At the r²SCAN level, bcc Fe (Im-3m) (at 2 GPa) shows an average DOS within approximately ±0.2 eV of the Fermi level of 0.743 states/eV per atom, an average electron speed at the Fermi level of 4.387 10⁵ m/s, a degree of spin polarisation around EF of -67.25 %, a Hill shear modulus of 65.74 GPa, a VRH Young's modulus of 176.9 GPa and an elastic modulus C11 of 237.8 GPa. As measured, Fe (Im-3m) at ambient pressure has a C11 of 228 GPa (single crystal, 298 K, adiabatic). As measured, Fe (α, Im-3m) at ambient pressure has a Young's modulus of 200 GPa. As measured, Fe (α, bcc, Im-3m) at ambient pressure has a shear modulus of 84 GPa. At the MACE-MPA-0 (machine-learned potential) level, the Fe-Co-Pt-Ni compound FeCoPtNi (Pmmm, no. 47) (-1.5% uniaxial strain along [010]) shows a strain energy Es of 1.502 meV/atom and a uniaxial stress (+ tensile, − compressive) of -2.567 GPa.